DFT results

ordered Al₀.₂₅Ga₀.₇₅N in P4̄3m, no. 215 | PBE0 (remark: doubtful: it includes the strain energy of another functional's geometry) | excess enthalpy over a mechanical mixture of F4̄3m GaN and F4̄3m AlN 0.755 meV per atom